{"formula": "(Zn, O)-codoped rock-salt GaN with 8.33% of the cations replaced by Zn and 8.33% of the anions by O", "case": "fully relaxed Ga44Zn4N44O4 supercell, one special quasi-random structure", "xc": "r2SCAN+rVV10", "CN_eff(Ga)": 5.9, "average first-shell bond length of Ga [Å]": 2.098, "CN_eff(Zn)": 6.0, "average first-shell bond length of Zn [Å]": 2.197, "CN_eff(N)": 5.9, "average first-shell bond length of N [Å]": 2.099}
{"formula": "rock salt GaN with Ca on 16.7% of the cation sites and Hf on 16.7% of the cation sites", "case": "stress-free, one quasi-random Ga32Ca8Hf8N48 cell", "xc": "r2SCAN+rVV10", "CN_eff(Ga)": 4.1, "average first-shell bond length of Ga [Å]": 2.012, "CN_eff(Hf)": 5.5, "average first-shell bond length of Hf [Å]": 2.179, "CN_eff(Ca)": 5.5, "average first-shell bond length of Ca [Å]": 2.420}
{"formula": "titanium-doped wurtzite GaN (12.5% of the cation sites) with 4.17% compensating cation vacancies", "case": "fully relaxed Ga40Ti6N48 supercell, one special quasi-random structure", "xc": "r2SCAN+rVV10", "CN_eff(Ga)": 4.0, "average first-shell bond length of Ga [Å]": 1.944, "CN_eff(Ti)": 3.8, "average first-shell bond length of Ti [Å]": 1.908, "CN_eff(N)": 3.8, "average first-shell bond length of N [Å]": 1.939}
{"formula": "Al-substituted wurtzite Ga0.75Sc0.25N (16.7% cation-site substitution)", "case": "fully relaxed Ga28Sc12Al8N48 supercell, one special quasi-random structure", "xc": "r2SCAN+rVV10", "CN_eff(Ga)": 4.0, "average first-shell bond length of Ga [Å]": 1.955, "CN_eff(Al)": 4.0, "average first-shell bond length of Al [Å]": 1.905, "CN_eff(Sc)": 4.0, "average first-shell bond length of Sc [Å]": 2.074}
{"formula": "zinc blende GaN with Gd on 50% of the cation sites", "case": "stress-free, one quasi-random Ga24Gd24N48 cell", "xc": "r2SCAN+rVV10", "CN_eff(Ga)": 4.0, "average first-shell bond length of Ga [Å]": 1.989, "CN_eff(Gd)": 4.0, "average first-shell bond length of Gd [Å]": 2.269, "CN_eff(N)": 3.5, "average first-shell bond length of N [Å]": 2.077}
{"formula": "Y-substituted wurtzite Ga0.75Sc0.25N (8.33% cation-site substitution)", "case": "fully relaxed Ga32Sc12Y4N48 supercell, one special quasi-random structure", "xc": "r2SCAN+rVV10", "CN_eff(Ga)": 4.0, "average first-shell bond length of Ga [Å]": 1.962, "CN_eff(Y)": 4.0, "average first-shell bond length of Y [Å]": 2.212, "CN_eff(Sc)": 4.0, "average first-shell bond length of Sc [Å]": 2.086}
{"formula": "GaN in the flat-layer P6_3/mmc-type hexagonal structure (planarity imposed), with Zn on 8.33% and Hf on 8.33% of cation sites", "case": "fully relaxed Ga40Zn4Hf4N48 supercell, one special quasi-random structure", "xc": "r2SCAN+rVV10", "CN_eff(Ga)": 3.6, "average first-shell bond length of Ga [Å]": 1.948, "CN_eff(Zn)": 3.4, "average first-shell bond length of Zn [Å]": 2.012, "CN_eff(Hf)": 4.4, "average first-shell bond length of Hf [Å]": 2.073}
{"formula": "wurtzite GaN with Zn on 12.5% of the cation sites and compensating vacancies on 4.17% of the N sites", "case": "stress-free, one quasi-random Ga42Zn6N46 cell", "xc": "r2SCAN+rVV10", "CN_eff(Ga)": 3.9, "average first-shell bond length of Ga [Å]": 1.940, "CN_eff(Zn)": 3.2, "average first-shell bond length of Zn [Å]": 1.958, "CN_eff(N)": 4.0, "average first-shell bond length of N [Å]": 1.942}
{"formula": "B-substituted wurtzite GaN (6.25% cation-site substitution)", "case": "fully relaxed Ga45B3N48 supercell, one special quasi-random structure", "xc": "r2SCAN+rVV10", "CN_eff(Ga)": 4.0, "average first-shell bond length of Ga [Å]": 1.940, "CN_eff(B)": 4.0, "average first-shell bond length of B [Å]": 1.653, "CN_eff(N)": 3.8, "average first-shell bond length of N [Å]": 1.902}
{"formula": "In-substituted wurtzite GaN (8.33% cation-site substitution)", "case": "(0001) growth plane, +3% biaxial strain, disorder represented by a single quasi-random Ga44In4N48 supercell", "xc": "r2SCAN+rVV10", "CN_eff(Ga)": 4.0, "average first-shell bond length of Ga [Å]": 1.978, "CN_eff(In)": 4.0, "average first-shell bond length of In [Å]": 2.145, "CN_eff(N)": 3.9, "average first-shell bond length of N [Å]": 1.986}
{"formula": "P21/c ZrO2 with 3.12% of the cations replaced by Ga and 3.12% by Ta", "case": "fully relaxed Zr30GaTaO64 supercell, one special quasi-random structure", "xc": "r2SCAN+rVV10", "CN_eff(Ga)": 5.7, "average first-shell bond length of Ga [Å]": 2.025, "CN_eff(Zr)": 6.7, "average first-shell bond length of Zr [Å]": 2.139, "CN_eff(Ta)": 6.5, "average first-shell bond length of Ta [Å]": 2.041}
{"formula": "t-phase ZrO2 (P42/nmc) with 12.5% Ga (cation-site basis) and 3.12% compensating O vacancies (O-site basis)", "case": "lattice-matched to the polar phase's (001) plane under -2% biaxial strain, own minimum-energy orientation, cation disorder from a single Zr28Ga4O62 SQS", "xc": "r2SCAN+rVV10", "remark": "the tetragonal cell is distorted, and is tetragonal only on average", "CN_eff(Ga)": 4.5, "average first-shell bond length of Ga [Å]": 1.921, "CN_eff(Zr)": 6.6, "average first-shell bond length of Zr [Å]": 2.139, "CN_eff(O)": 3.2, "average first-shell bond length of O [Å]": 2.110}
{"formula": "layered hexagonal (held flat) GaN with Zn on 4.17% of the cation sites and Hf on 4.17% of the cation sites", "case": "stress-free, one quasi-random Ga44Zn2Hf2N48 cell", "xc": "r2SCAN+rVV10", "CN_eff(Ga)": 3.5, "average first-shell bond length of Ga [Å]": 1.941, "CN_eff(Zn)": 3.4, "average first-shell bond length of Zn [Å]": 2.002, "CN_eff(Hf)": 4.4, "average first-shell bond length of Hf [Å]": 2.075}
{"formula": "monoclinic (P21/c) ZrO2 with Ga on 12.5% of the cation sites and Nb on 12.5% of the cation sites", "case": "stress-free, one quasi-random Zr24Ga4Nb4O64 cell", "xc": "r2SCAN+rVV10", "CN_eff(Ga)": 5.3, "average first-shell bond length of Ga [Å]": 1.989, "CN_eff(Zr)": 6.5, "average first-shell bond length of Zr [Å]": 2.128, "CN_eff(Nb)": 6.1, "average first-shell bond length of Nb [Å]": 2.023}
{"formula": "vacancy-compensated Zr-doped rocksalt GaN (Zr on 18.8% and vacancies on 6.25% of all cation sites)", "case": "fully relaxed Ga36Zr9N48 supercell, one special quasi-random structure", "xc": "r2SCAN+rVV10", "CN_eff(Ga)": 5.3, "average first-shell bond length of Ga [Å]": 2.090, "CN_eff(Zr)": 5.7, "average first-shell bond length of Zr [Å]": 2.186, "CN_eff(N)": 5.1, "average first-shell bond length of N [Å]": 2.114}
{"formula": "layered hexagonal GaN alloyed with Yb (8.33% of the cation sublattice), flat layers imposed", "case": "fully relaxed Ga44Yb4N48 supercell, one special quasi-random structure", "xc": "r2SCAN+rVV10", "CN_eff(Ga)": 3.6, "average first-shell bond length of Ga [Å]": 1.953, "CN_eff(Yb)": 4.6, "average first-shell bond length of Yb [Å]": 2.196, "CN_eff(N)": 3.6, "average first-shell bond length of N [Å]": 1.964}